Calculated properties

formula & space group & system & theory & remark & result \\
\hline
gaseous B(allyl)Cl2⁻ & - & doublet, anion of: (allyl)dichloroborane & ωB97X-D3(BJ) & - & shortest distance from the central boron atom to a ligand carbon atom 1.639 Å; maximum centre-to-ligand B–C distance 2.086 Å; shortest distance from the central boron atom to a ligand chlorine atom 1.897 Å; maximum centre-to-ligand B–Cl distance 1.904 Å; ∠Cl–B–Cl 109 degrees; smallest Cl-B-allyl angle 115 degrees \\
Al(C2H5)3 on the Al/Co-terminated (110) surface of CoAl & - & - & rev-vdW-DF2 & this method missed its lab check on binding energies; some starts fell apart, so it may be short-lived & harmonic ΔG_ads at 200 °C, 10 Pa -0.27 eV; harmonic ΔG_ads at 300 °C, 10 Pa 0.02 eV; harmonic ΔG_ads at 400 °C, 10 Pa 0.30 eV \\
amorphous In-Ga-Zn oxide (In:Ga:Zn = 3:1:2) & - & O atom (bonded to 3 In and 1 Zn; 3.29 Å from the defect) at interstitial H (charge +1; as a hydroxyl; nearest metals Zn at 2.5 Å, In at 2.5 Å, Zn at 2.7 Å, In at 2.8 Å and Ga at 3.5 Å) & r²SCAN & such values missed their lab check; a learned potential made the glass; includes a lasting rearrangement of the glass & ¹⁷O quadrupole coupling C_Q (eQV_zz/h) 2.87 MHz; EFG asymmetry parameter η 0.37 \\
c-silicon & - & complex of substitutional boron and substitutional tin (B_Si–Sn_Si), charge -1, C3v symmetry, local vibrational mode: the highest of 2, 2-fold degenerate & r²SCAN & - & mode kinetic energy fraction on the defect B 0.80; maximum kinetic energy distribution (KED) fraction among the 3 silicon atoms 2.06 Å from the defect's boron 0.07; squared amplitude of the normalized mass-weighted eigenvector on a Si atom 2.06 Å from the defect B, 2nd largest of 3 such values 0.07; fraction of the mode's kinetic energy on a Si atom 2.06 Å from the defect's B atom (3rd largest fraction among 3 such atoms) 0.06 \\
the aqueous cleavage of the Si-N bond of Si(NH2)3-NH2 (a cluster model of silicon nitride) by HF2⁻ & - & 3 further explicit waters, etchant at 1 mol/L, associative path & r2SCAN-D4/SMD//B3LYP-D4 & this method missed its lab check & ΔGRC relative to isolated reactants (T = 25 °C) 7.6 kJ mol⁻¹; activation free energy from the separated reactants to the first transition state (Si–F bond formation) at 25 °C 25.2 kJ mol⁻¹; Gibbs free energy of the first intermediate (adduct) relative to the separated reactants at 25 °C -32.0 kJ mol⁻¹; ΔG of the second intermediate vs. separated reactants (adduct, 25 °C) -32.3 kJ mol⁻¹; relative free energy of TS2 at 25 °C (Si-N cleavage, separated reactants taken as zero) -6.5 kJ mol⁻¹; product-complex free energy at 25 °C, referenced to the free reactants -74.3 kJ mol⁻¹ \\
tetragonal (P42/nmc) HfO2 with Ca on 6.25% of the cation sites and Mo on 6.25% of the cation sites & - & stress-free, one quasi-random Hf28Ca2Mo2O64 cell & r²SCAN & the same calculation in r2SCAN+rVV10 missed its lab check; the tetragonal cell is distorted, and is tetragonal only on average; the cell is held, and may deform if free & ⟨ε^S⟩, static relative permittivity 31.0; minimum principal static dielectric constant (clamped, constant strain) 22.8; intermediate principal low-frequency dielectric constant at constant strain, ionic plus electronic 31.4; largest eigenvalue of the static dielectric tensor at fixed strain 38.9 \\
[GeF3(OH)2]⁻ dissolved in water & - & trigonal bipyramidal, singlet & B3LYP-D4/C-PCM with no outer waters & - & r(O–H) for the most positive H 0.971 Å; vibrational zero-point energy 89.1 kJ mol⁻¹; CN_Ge 5 \\
gas-phase DEA reaction B(CF3)Cl2 + e⁻ → B(CF3)Cl + Cl⁻ & - & - & CCSD(T)//ωB97X-D3(BJ) & not checked against measurements & thermochemical reaction threshold ΔE(0 K) 1.69 eV \\
wurtzite AlN with Zn on 16.7% of the cation sites and Hf on 16.7% of the cation sites & - & (0001) film at -1% biaxial strain, one quasi-random Al32Zn8Hf8N48 cell & r2SCAN+rVV10 & this method missed its lab check & thickness coupling coefficient kt² 9.7 % \\
short-circuited Ru(0001)/Hf0.5Zr0.5O2(111)/Ru(0001) capacitor with a polar Pca2_1 film & - & 6 cation planes thick, ordered alloy, hcp Ru strained to fit the film, abrupt single-domain model, polarization counted from cubic fluorite, with Nb in place of all the outermost cations and 1/2 O added for each outermost cation at its top interface, at the top electrode & PBEsol with a finer k-mesh on r2SCAN+rVV10 geometries & the same calculation in r2SCAN+rVV10 missed its lab check; includes any change in the interface's bonding & change in electron barrier height on polarisation reversal (pointing away from the electrode minus towards it) -0.31 eV \\
AlH2F adsorbed on the Ir(111) surface & - & - & RPBE//rev-vdW-DF2 & the same calculation in rev-vdW-DF2 missed its lab check on binding energies; a bond is so stretched that an adsorbate may be little more than its pieces & harmonic ΔG_ads at 200 °C, 10 Pa -2.15 eV; harmonic ΔG_ads at 300 °C, 10 Pa -1.90 eV; harmonic ΔG_ads at 400 °C, 10 Pa -1.65 eV \\
the reaction WO2F2* → WO2F* + F* on Si-terminated tetragonal WSi2(112) & - & - & r2SCAN+rVV10//rev-vdW-DF2 & this method puts whole depositions too far uphill & ΔE_rxn (species adsorbed separately) -0.99 eV \\
(2×2)-O/Ru(0001) (0.25 ML, hcp hollow) & - & surface Ru atom (bonded to 9 Ru, and to N of the adsorbate; 1.1 Å below the adsorbate-free surface's top heavy atom; one of 2 alike) beside reacted Sn(NMe2)4 (split into C6H18N3Sn (on Ru) and C2H6N (on Ru)), coverage 0.99 per nm² & PBEsol ΔSCF on r2SCAN+rVV10 geometries & its lab check passed, but had no case like this; other products may be lower & Ru 3d5/2 BE (vs. EF, one-point calibration to experiment) 279.75 eV; Ru 3d5/2 binding energy shift relative to the substrate peak -0.25 eV \\
Al7BN8 & Cm & Zn on Al's site, an ordered alloy, on the 4b site with 4 N neighbours at a mean 1.90 Å & DD-RSH-CAM & this method missed its lab check & (3+/2+) defect level above the top of the valence band 0.52 eV; (3+/2+) defect level below the bottom of the conduction band 5.39 eV; (2+/-) defect level above the top of the valence band 1.81 eV; (2+/-) defect level below the bottom of the conduction band 4.11 eV \\
Rh(cyclo[C(CHCH3)CHCHCHCH])(chd) adsorbed on Rh(111) & - & chd: 1,3-cyclohexadiene & optB88-vdW//rev-vdW-DF2 & the same calculation in rev-vdW-DF2 missed its lab check & reaction energy of formation from solid rhodium, gaseous CH4 and gaseous H2 10.59 eV \\
wurtzite-structure AlN with 41.7% of its cation sites occupied by Sc & - & (0001) film at 0% biaxial strain, one quasi-random Al28Sc20N48 cell & r2SCAN+rVV10 & the same calculation in HSE06 missed its lab check & theoretical Eg (counting any defect levels) 3.56 eV \\
the third transition state in the aqueous cleavage of the Ge-O bond of Ge(OH)2F-OSiH3 (a cluster model of SiGe's oxide) by acid hydrolysis with H3O⁺ & - & 3 further explicit waters, etchant at 1 mol/L, associative path; at this point: Ge-O breaks & B3LYP-D4/C-PCM & - & d(Ge–O) for the bond to the leaving group 2.773 Å; absolute value of the imaginary frequency 49 1/cm \\
V_O in a-In-Ga-Zn-O (In:Ga:Zn = 5:1:3) & - & 168-atom sample no. 2 & DD-PBE0 + transition-state theory with r2SCAN prefactors & a learned potential made the glass; not checked against measurements; the highest saddle's energy is only estimated; corrected for the glass's own relaxation & log10 diffusion coefficient (cm²/s) of the defect with charge +2 at T = 100 °C -18.0; log10 diffusion coefficient (cm²/s) of the defect with charge +2 at T = 200 °C -14.7; log10 diffusion coefficient (cm²/s) of the defect with charge +2 at T = 300 °C -12.6; log10 diffusion coefficient (cm²/s) of the defect with charge +2 at T = 400 °C -11.1 \\
gas-phase dissociation SeH(SMe)⁻ → SeH + SMe⁻ & - & - & ωB97M-V//ωB97X-D3(BJ) & not checked against measurements & 0 K dissociation energy 1.12 eV \\
gas-phase reaction MoF5(SH) → MoF5 + SH & - & - & a collision-limit estimate on CCSD(T)//PBE0-D3(BJ) & not checked against measurements & log₁₀ of the upper-bound high-pressure-limit rate coefficient in s⁻¹ at 200 °C 5.0; log₁₀ of the upper-bound high-pressure-limit rate coefficient in s⁻¹ at 300 °C 7.3; log₁₀ of the upper-bound high-pressure-limit rate coefficient in s⁻¹ at 400 °C 8.9 \\
Nb2B3 & Cmcm & averaged over orientations, single crystal with fully diffuse surfaces & r2SCAN + a Boltzmann size-effect model & not checked against measurements; its bulk resistivity comes from a calculation that missed its lab check & ρ_film (5 nm, 295 K) 23.5 μΩ·cm; ρ_film (10 nm, 295 K) 18.0 μΩ·cm; ρ_film (20 nm, 295 K) 15.1 μΩ·cm; ρ_film (50 nm, 295 K) 13.4 μΩ·cm \\
SiO2(101) (α-cristobalite, OSiMe3: 2.4 nm⁻², OH: 2.4 nm⁻²) & - & surface Si atom (bonded to O and 2 C, and to F of the adsorbate; 1.4 Å below the adsorbate-free surface's top heavy atom) beside reacted SiF4 (split into CH3F3Si (with CH3 from the slab, with no bond to the surface) and F (on Si)), coverage 0.61 per nm² & PBEsol ΔSCF on r2SCAN+rVV10 geometries & its lab check passed, but had no case like this; one of several forms of this termination; other products may be lower & Si 2p3/2 XPS peak position on a binding-energy scale zeroed at the adsorbate-free surface's vacuum level and calibrated with one measured line 107.18 eV; Si 2p3/2 binding energy shift relative to the substrate peak -0.40 eV \\
interstitial O in a stack of amorphous Al2O3 between Ru(0001) electrodes & - & 1.4 Å from the electrode's outer plane at interface 2, 10.5×10¹³ per cm² & GGA-PBEsol & one site in one model & number of electrons the electrode gains from the defect, from Bader analysis -0.97; Q_Bader(O) -1.28 e \\
clean C54-TiSi2(001) relative to a-HfO2 with a surface coverage of 6.7 OH nm⁻² & - & initial uptake of MoO2Cl2 after the inhibitor (dimethylamino)trimethylsilane (100 Pa; a layer with a one-molecule gap in each cell wherever it stays), precursor at 10 Pa & transition-state theory on rev-vdW-DF2//r2SCAN+rVV10 (no better than guessing on published processes) & this method missed its lab check on sticking probabilities; first steps on ideal surfaces, not a film's selectivity; one patch of a glass that a learned potential made; the slab has a lower form; this approach missed its lab check on selectivity & decimal log of the ratio of uptake rates on TiSi2(001) and on HfO2 at 250 °C 0.6 \\
N adatom layer on the Al-terminated (001) face of the θ phase, CuAl2 & - & 1.46 nm² cell & RPBE//rev-vdW-DF2 & not checked against measurements & average formation energy per adsorbate at a coverage of 0.7 nm⁻², relative to gas-phase N2 -1.15 eV \\
amorphous InGaZnO4 (a-InGaZnO4) & - & O atom (bonded to 2 Ga and 1 Zn at 1.93 to 1.97 Å), defect-free, quenched sample 4 & r²SCAN & such values missed their lab check; a learned potential made the glass & ¹⁷O quadrupole coupling C_Q (eQV_zz/h) 5.38 MHz; EFG asymmetry parameter η 0.50 \\
marcasite-type nickel diantimonide & - & r2SCAN structure, axes c < a < b & LAK & - & ballistic conductance per unit area across the (111) plane 0.491 ×10¹⁵ S/m² \\
Pb-doped monoclinic HfO2 (P21/c) with Pb on 9.38% of cation sites and charge-compensating vacancies on 4.69% of O sites & - & stress-free, one quasi-random Hf29Pb3O61 cell & r²SCAN & - & ⟨ε^S⟩, static relative permittivity 19.8; minimum principal static dielectric constant (clamped, constant strain) 17.1; intermediate principal low-frequency dielectric constant at constant strain, ionic plus electronic 20.8; largest eigenvalue of the static dielectric tensor at fixed strain 21.5 \\
TaTiN2 & I4_1/amd & ruthenium incorporated on the nitrogen sublattice (Ru_N), an ordered alloy & r²SCAN & not checked against measurements & E_sol(Ru) vs. bulk Ru and N2 7.10 eV \\
wurtzite GaN with Ca on 4.17% of the cation sites and Ti on 4.17% of the cation sites & - & stress-free, one quasi-random Ga44Ca2Ti2N48 cell & GGA-PBEsol & not checked against measurements & lattice constant a 3.211 Å; unit-cell edge c 5.204 Å \\
β-silicon nitride & - & iron incorporated on the silicon sublattice (Fe_Si), charge -2, spin 2, about Cs symmetry, nucleus: N with 2 Si at 1.66 Å and 1 Fe at 1.97 Å, 1.97 Å from the atom with the most spin & r2SCAN on HSE06 geometries & - & spin-up minus spin-down electron count in the atom's Voronoi cell 0.086 electrons \\
perovskite-structured BaTiO3 & - & (110) film at 0% biaxial strain, space group R3m, pseudocubic axes a ≤ b & PBEsol on r2SCAN+rVV10 geometries & not checked against measurements & average a-axis dynamical effective charge of barium 2.79 e; average Born effective charge of Ba along the b axis 2.79 e; ⟨Z*cc⟩ of Ba 2.79 e; average a-axis dynamical effective charge of titanium 6.15 e; average Born effective charge of Ti along the b axis 6.15 e; ⟨Z*cc⟩ of Ti 6.18 e \\